First-principles data

Q: What does the study of adsorption in HSE06+D4 (starting from r2SCAN+rVV10's structures) give for Ag2ScIn2TaS8(110) (P2221) (slab: large)?
A: The HSE06-D4 adsorption energy of CO is -0.65 eV.

Q: What does the study of adsorption in HSE06+D4 (starting from r2SCAN's structures) give for the (310) surface of LiMg4CrF12 (P21212)?
A: The HSE06-D4 adsorption energy of CO is -1.06 eV.